We ran r2SCAN on the Sn3W/amorphous Al2O3 interface (remark: a learned potential made the glass; this method failed a lab check: effective work function on HfO₂) and found that its effective gate work function φm,eff is 4.323 eV.
When the crystalline Os3Ti/amorphous HfO2 interface, with 4.5 interfacial O atoms per nm² is calculated with r2SCAN (remark: a learned potential made the glass; this method failed its lab check), the effective gate work function φm,eff is 4.427 eV.
When the AlCd/amorphous Al2O3 interface is calculated with r2SCAN (remark: a learned potential made the glass; this method failed a lab check: effective work function on HfO₂), the effective gate work function φm,eff is 3.680 eV.
When the Ni3Ru/amorphous ZrO2 interface is calculated with r2SCAN (remark: a learned potential made the glass; this method failed a lab check: effective work function on HfO₂), the effective gate work function φm,eff is 4.426 eV.
When the largely disordered AuTl/amorphous HfO2 interface, with 7 interfacial O atoms per nm² is calculated with r2SCAN (remark: a learned potential made the glass; this method failed its lab check), the effective gate work function φm,eff is 5.881 eV.
When the crystalline Ti3ZrC4/amorphous HfSiO4 interface is calculated with r2SCAN (remark: a learned potential made the glass; this method failed its lab check), the effective gate work function φm,eff is 4.954 eV.
When HfPd on amorphous HfSiO4 is calculated with r2SCAN (remark: a learned potential made the glass; this method failed a lab check: effective work function on HfO₂), the effective gate work function φm,eff is 3.936 eV.
We ran r2SCAN on the Zr3Ta/amorphous SiO2 interface (remark: a learned potential made the glass) and found that its effective gate work function φm,eff is 3.594 eV, its work function Φ of the detached electrode is 3.353 eV and its rigid work of separation is 2.710 J/m^2.
When the largely disordered AlPd/amorphous Al2O3 interface, with 7 interfacial O atoms per nm² is calculated with r2SCAN (remark: a learned potential made the glass; this method failed its lab check), the effective gate work function φm,eff is 4.560 eV.
We ran r2SCAN on the Hf3Ti/amorphous Al2O3 interface (remark: a learned potential made the glass; this method failed a lab check: effective work function on HfO₂) and found that its effective gate work function φm,eff is 3.678 eV.
When crystalline W3Zr on amorphous HfO2 with 2 O/nm² between them is calculated with r2SCAN (remark: a learned potential made the glass; this method failed its lab check), the effective gate work function φm,eff is 4.033 eV.
We ran r2SCAN on the Ti3Nb/amorphous HfSiO4 interface (remark: a learned potential made the glass; this method failed a lab check: effective work function on HfO₂) and found that its effective gate work function φm,eff is 4.010 eV.